First-principles data

HSE06 gives KPt2S3 (R-3m) a calculated smallest direct band-gap energy Eg,dir of 2.12 eV. PBE gives TiOsSi (P63/mmc) a volume per atom of 14.2 Å³ per atom. r2SCAN+U predicts that TiVCl6 (R-3) has a magnetization M of 0.38 μB per atom. r2SCAN predicts that NaMgPdH6 (F-43m) has a volume per atom of 8.7 Å³ per atom. r2SCAN gives Cu2Mn3O8 (C2/m) an E_coh of 4.69 eV/atom. r2SCAN+rVV10 gives Ag4BaS3 (P4/mmm) a ρ_calc of 6.49 g/cm3, an E_compound − E_competing phases of 52 meV/atom and an E_coh of 3.68 eV/atom. PBEsol+DMFT at 600 K with no U on the anions, paramagnetic gives manganic chloride (C2/m) (double counting: following, kelvin: 600) a charge gap of the paramagnetic DMFT solution of 0.7 eV, a maximum persistent local moment μ_loc (one Cartesian component, paramagnetic DMFT) of 4.0 Bohr magnetons and a largest DMFT instantaneous on-site magnetic moment (z component) of 4.11 Bohr magnetons. r2SCAN+U gives vanadium trioxide (C2/m) a calculated band gap of 0.57 eV. When V2O3 (phase not stated) is measured, the band gap is 0.6 eV (approximate, insulating phase below about 150 K).